compound  space group  case  functional  atomic volume [Å^3/atom]
orthorhombic MgRuGa  Cmcm  -  r2SCAN-L  15.7
trigonal W₂TaSi₂C₅  P3m1  -  DFT (r2SCAN)  12.1
monoclinic Ba₂N₂Br  C2/c  uniaxial strain ε = -0.8% along [100]  HISS  24.8
monoclinic Na₂YSbSe₄  P2/m  -  MACE-MPA-0+D3(BJ) (machine-learned potential)  24.8
WAl3  P4/mmm  -  DFT-PBEsol  15.6
orthorhombic ordered Mg₀.₅Cd₀.₅S₀.₅Te₀.₅  Pmm2  (001) in-plane biaxial strain of -3%  DFT-PBEsol  27.8
tetragonal Y₂ZrP₃  I4/mmm  -  rev-vdW-DF2  20.8
orthorhombic RaMg₂S₃  Immm  -  PET-MAD-S 1.6 (machine-learned potential)  24.1